PBEsol ΔSCF on r2SCAN+rVV10 geometries run on bare Ir(111) slab, surface Ir atom (bonded to 9 Ir, and to O of the adsorbate; level with the adsorbate-free surface's top heavy atom) beside intact adsorbed H2O2, θ = 0.98 nm⁻² (remark: at best metastable, as a reacted form is lower) finished: BE(Ir 4f7/2) relative to the Fermi edge with single-line experimental calibration = 60.66 eV, Ir 4f7/2 chemical shift referenced to the substrate's own Ir 4f7/2 line = -0.14 eV